orthorhombic Mg$_{3}$MoN$_{3}$ (Cmcm); DFT-PBEsol; electronic density of states near the Fermi level (within about 0.4 eV): 0.154 states/eV per atom